DD-RSH-CAM run on CuAu-ordered GaAlAs2 [P-4m2, No. 115], Bi substituting for Ga (Bi_Ga), ordered alloy finished: dNN(Bi–As) at q = +2 = 2.66 Å, magnitude of the Bi displacement from its lattice site for defect charge +2 = 0.02 Å, dNN(Bi–As) at q = +1 = 2.72 Å, magnitude of the Bi displacement from its lattice site for defect charge +1 = 0.02 Å, dNN(Bi–As) at q = 0 = 2.75 Å, magnitude of the Bi displacement from its lattice site for defect charge 0 = 0.09 Å
DD-RSH-CAM run on zinc-blende GaAs [F-43m], Bi on Ga's site finished: dNN(Bi–As) at q = +2 = 2.67 Å, magnitude of the Bi displacement from its lattice site for defect charge +2 = 0.09 Å, dNN(Bi–As) at q = +1 = 2.70 Å, magnitude of the Bi displacement from its lattice site for defect charge +1 = 0.03 Å, dNN(Bi–As) at q = 0 = 2.72 Å, magnitude of the Bi displacement from its lattice site for defect charge 0 = 0.44 Å